Simulation summary

Mn3Pd12Sb (P4/mmm), neutral Pd vacancy (site 4 of 5), 32-atom cell | DFT-PBEsol | mean outward relaxation of the nearest neighbours around the defect -0.040 Å | maximum displacement of a host atom from its unrelaxed position 0.090 Å
ordered MoS<sub>1.5</sub>Se<sub>0.5</sub> (Pmc2<sub>1</sub>), neutral Se-on-S antisite (site 2 of 3), 24-atom cell | r2SCAN+D3(BJ) | mean outward relaxation of the nearest neighbours around the defect 0.020 Å | maximum displacement of a host atom from its unrelaxed position 0.021 Å
TlAt (Fm-3m), neutral Tl vacancy, 32-atom cell | DFT-r2SCAN | mean outward relaxation of the nearest neighbours around the defect 0.010 Å | maximum displacement of a host atom from its unrelaxed position 0.075 Å
Al<sub>8</sub>Fe<sub>4</sub>U (C2/m), neutral Al vacancy (12-fold site), 26-atom cell | DFT-PBEsol | mean outward relaxation of the nearest neighbours around the defect -0.046 Å | maximum displacement of a host atom from its unrelaxed position 0.203 Å
Ru<sub>5</sub>Ta (C2/c), neutral Ta vacancy, 36-atom cell | DFT-r2SCAN | mean outward relaxation of the nearest neighbours around the defect -0.066 Å | maximum displacement of a host atom from its unrelaxed position 0.097 Å
SnScF<sub>5</sub> (C2/c), neutral Sn vacancy, 28-atom cell | DFT-PBEsol | mean outward relaxation of the nearest neighbours around the defect 0.255 Å | maximum displacement of a host atom from its unrelaxed position 1.124 Å
ordered Ge<sub>2.5</sub>Si<sub>2.5</sub>C (P1), neutral Ge vacancy (site 4 of 5), 24-atom cell | DFT-r2SCAN | mean outward relaxation of the nearest neighbours around the defect -0.237 Å | maximum displacement of a host atom from its unrelaxed position 0.883 Å
La<sub>2</sub>CaSi<sub>2</sub> (P4/mbm), neutral La vacancy, 30-atom cell | DFT-r2SCAN | mean outward relaxation of the nearest neighbours around the defect 0.097 Å | maximum displacement of a host atom from its unrelaxed position 0.202 Å
Pb3Sn3SeTe5 (P2/m), neutral Sn vacancy (next to 1 Se and 5 Te), 24-atom cell | DFT-r2SCAN | mean outward relaxation of the nearest neighbours around the defect 0.106 Å | maximum displacement of a host atom from its unrelaxed position 0.332 Å
IrSr<sub>5</sub>Ba<sub>4</sub> (I4/mmm), neutral Ba vacancy, 30-atom cell | DFT-r2SCAN | mean outward relaxation of the nearest neighbours around the defect -0.042 Å | maximum displacement of a host atom from its unrelaxed position 0.169 Å
Sn<sub>3</sub>InLa<sub>3</sub> (P-1), neutral In vacancy, 28-atom cell | DFT-r2SCAN | mean outward relaxation of the nearest neighbours around the defect -0.104 Å | maximum displacement of a host atom from its unrelaxed position 0.356 Å
LaBiRu2O6 (R3), neutral O vacancy (5-fold site), 30-atom cell | DFT-r2SCAN | mean outward relaxation of the nearest neighbours around the defect -0.103 Å | maximum displacement of a host atom from its unrelaxed position 0.720 Å